Calculated properties

1. reaction CH$_3$CCH* + O* → CH$_2$CCH* + OH* on the Ir(100) surface: optB88-vdW//rev-vdW-DF2 (remark: the same calculation in rev-vdW-DF2 missed its lab check) reaction barrier referenced to the separately adsorbed reactants 1.15 eV